First-principles data

crystal & space group & theory & ρλ along the worst axis [×10⁻¹⁶ Ω m²] \\
\hline
Ba2Sn2As2P & C2/m & r2SCAN+rVV10 & 192 \\